First-principles data

Within r²SCAN, LaNiPtSn2 [P4/nmm] is found to have a mass density of 9.793 g/cc, an average nearest-neighbor distance of 2.732 angstrom, a length of lattice vector a of 4.560 angstrom, a length of lattice vector c of 10.28 angstrom and a ⟨d⟩ from the Pt site to its 4 NNs of 2.695 angstrom.

Within WC, AgBiSiSe4 [I-4] is found to have an average volume per atom of 26.4 Å³/atom.

Within r2SCAN+D3(BJ), InGa7Se7S [P3m1] (+3% biaxial strain in the (0001) plane, other dimensions held) is found to have a hole eff. mass (directional harmonic avg.) of 0.307 mₑ, an E_strain of 15.93 meV atom⁻¹ and an average in-plane stress (tensile positive) of 3.340 GPa.

MgSiO3 post-perovskite [Cmcm] was studied in DD-RSH-CAM, where its computed lowest direct bandgap equals 8.972 eV. In experiments on MgSiO3 (enstatite, Pbca), the band gap is 8.8 eV (300 K, normal-incidence specular reflectance).

MnHg3Se4 [P-43m] (opposite spins on successive (001) layers) was studied in GGA-PBEsol, where its largest local spin magnetic moment μ_spin equals 4.066 μB and its ΔE vs. FM start equals -49.32 meV per Mn atom.

Within HSE, alpha-Sn2P2O7 is found to have a computed band gap Eg of 4.40 eV.

BaZrN2 [R-3m] (under biaxial strain of +0.8% in the (10-10) plane) was studied in r²SCAN, where its average volume per atom equals 16.1 Å³/atom.

Within rVV10, PtV2S6 [C2/m] (-2% uniaxial strain along [010]) is found to have a density of states within about 0.2 eV of the Fermi energy of 0.197 states/eV per atom, an E_strain of 3.305 meV atom⁻¹ and a uniaxial normal stress (compression negative) of -3.028 GPa.

Mg2YIn3 [Cmmm] was studied in DFT-LDA (remark: doubtful: it includes the strain energy of another functional's geometry), where its E_form equals -0.38 eV/atom.

Within AK13, CuZnP2O7 [C2] is found to have a largest local spin magnetic moment μ_spin of 0.717 μB.

Within GGA-PBEsol, Mn3Zn11 [Immm] is found to have an average volume per atom of 13.9 Å³/atom.

A 2D form of Ge2SeTe (+3% uniaxial strain along the shortest lattice vector) was studied in DFT-LDA (remark: doubtful), where its valence band maximum below the vacuum level equals 4.44 eV.

TaNbO5 [Pm] (under biaxial strain of +2.4% in the (001) plane) was studied in GGA-PBEsol, where its computed lowest direct bandgap equals 1.997 eV.

Li2NbF6 [P312] was studied in DFT-LDA, where its computed band gap Eg equals 0.00 eV.

CB4Cl6O [R3m] was studied in rVV10 (remark: doubtful), where its hole eff. mass (directional harmonic avg.) equals 5.541 mₑ.

Within r2SCAN+D3(BJ)-ATM, perovskite SrSnO3 [Pnma] (applied [001]–[010] shear of +1.8%) is found to have a hole eff. mass (directional harmonic avg.) of 1.858 mₑ, an E_strain of 1.200 meV atom⁻¹ and a shear stress of 1.620 GPa.